DFT results

Na₂TeF₆ [No. 163] by PBEsol → strong-absorption edge at α = 10 × 10⁴ cm⁻¹ 4.026 eV, reflectivity at 589 nm 6.786 %, index of refraction n for 589 nm light 1.705, extinction coefficient at 589 nm 0.000, index of refraction n for 193 nm light 1.690, extinction coefficient at 193 nm 0.087